compound, space group, system, theory, remark, result
EuNi, Cmcm, -, optPBE-vdW, "doubtful: the average over energy may be far from the value at the Fermi level itself, and can even change the other way", density of states within about 0.2 eV of the Fermi level 3.592 states/eV per atom
ZrTi₃Si₃Ge, Pm, -, vdW-DF-cx, -, density of states within about 0.2 eV of the Fermi level 0.379 states/eV per atom
TaAs, P6̄2m, -, rev-vdW-DF2, -, density of states within about 0.2 eV of the Fermi level 0.457 states/eV per atom
SnSi4CGe4, I-4m2, +6.75% shear strain between [110] and [001], DFT-PBEsol, -, density of states within about 0.2 eV of the Fermi level 0.211 states/eV per atom; energy relative to the unstrained cell 16.15 meV/atom; shear stress 3.646 GPa
Hf₂InC MAX phase, P6₃/mmc, under uniaxial strain of -3% in the [11̄00] direction, vdW-DF2, -, density of states within about 0.2 eV of the Fermi level 0.257 states/eV per atom
UPtGa, P6̄2m, -, GAM, -, density of states within about 0.2 eV of the Fermi level 1.759 states/eV per atom; spin polarisation near the Fermi level 67.96 %; largest spin moment on one atom 2.595 μB
PtAlIn, P4/nmm, "uniaxial [100] strain of +2.25%, laterally clamped", DFT-PBEsol, -, "density of states within about 0.2 eV of the Fermi level 0.394 states/eV per atom; energy relative to the unstrained cell 5.231 meV/atom; uniaxial stress, positive in tension 3.705 GPa"
W₂Nb, Cmcm, -, DFT-PBEsol, -, density of states within about 0.2 eV of the Fermi level 0.413 states/eV per atom
Ag₃In, I4/mmm, "uniaxial [001] strain of +1.6%, laterally clamped", DFT-PBEsol, -, "density of states within about 0.2 eV of the Fermi level 0.300 states/eV per atom; mean Fermi velocity 12.20 10⁵ m/s; energy relative to the unstrained cell 1.746 meV/atom; uniaxial stress, positive in tension 1.771 GPa"
ScCo₂, Fd3̄m, -, DFT-r2SCAN, -, density of states within about 0.2 eV of the Fermi level 0.980 states/eV per atom; spin polarisation near the Fermi level -60.73 %; largest spin moment on one atom 1.504 μB
Co₄Ni₅, I4/mmm, -, DFT-PBEsol, -, density of states within about 0.2 eV of the Fermi level 0.996 states/eV per atom; spin polarisation near the Fermi level -68.48 %; largest spin moment on one atom 1.628 μB
ZnSiSe, P3m1, at a pressure of 1 GPa, DFT-r2SCAN, -, density of states within about 0.2 eV of the Fermi level 0.298 states/eV per atom; mean Fermi velocity 8.986 10⁵ m/s
In₃AlN₃P, P3m1, -, WC, -, density of states within about 0.2 eV of the Fermi level 0.099 states/eV per atom
TaCo₂Al₅, I4/mmm, -, DFT-PBEsol, -, density of states within about 0.2 eV of the Fermi level 0.210 states/eV per atom; shear modulus (Hill average) 109.2 GPa; Young's modulus (Hill average) 265.8 GPa; elastic constant C11 296.6 GPa; elastic constant C12 85.06 GPa; elastic constant C13 98.23 GPa
Mo₂Ir₃Zn, P4/mmm, -, DFT-PBEsol, -, density of states within about 0.2 eV of the Fermi level 0.545 states/eV per atom
gamma-TiAl, P4/mmm, under uniaxial strain of +1% in the [001] direction, DFT (LDA), -, "density of states within about 0.2 eV of the Fermi level 0.915 states/eV per atom; mean Fermi velocity 3.694 10⁵ m/s; energy relative to the unstrained cell 0.462 meV/atom; uniaxial stress, positive in tension 1.126 GPa"
Sc4RhCu2In, R-3m, -, r²SCAN-L, -, density of states within about 0.2 eV of the Fermi level 0.660 states/eV per atom
Pt₇Cu, Fm3̄m, at a pressure of 10 GPa, rMS-RPBEl, -, density of states within about 0.2 eV of the Fermi level 1.051 states/eV per atom
La₂FeRhGe₄, Amm2, -, DFT-PBEsol, "doubtful: the average over energy may be far from the value at the Fermi level itself, and can even change the other way", density of states within about 0.2 eV of the Fermi level 0.489 states/eV per atom
YRh3B2, P6/mmm, -, DFT-HSE06, -, density of states within about 0.2 eV of the Fermi level 0.232 states/eV per atom
ScPo, P6₃/mmc, -, PBEsol+SOC, -, density of states within about 0.2 eV of the Fermi level 0.950 states/eV per atom
RuTi₂O₆, P312, ε_biax = +1.5% in the (0001) plane, mBEEF, -, density of states within about 0.2 eV of the Fermi level 0.314 states/eV per atom; spin polarisation near the Fermi level -99.59 %; largest spin moment on one atom 1.379 μB
Mo₃Co₂NiSi₃, P3m1, under uniaxial strain of +1% in the [11̄00] direction, mBEEF, -, density of states within about 0.2 eV of the Fermi level 0.545 states/eV per atom
Ge₂Te, Cmcm, same cell size and shape as Si₂Te, DFT-r2SCAN, -, density of states within about 0.2 eV of the Fermi level 0.159 states/eV per atom